Computed values

| Crystal | Space group | Theory | Calculated electronic band gap of a single layer [eV] |
|---|---|---|---|
| Sb3Se4 | C2/m | r2SCAN+rVV10 | 0.00 |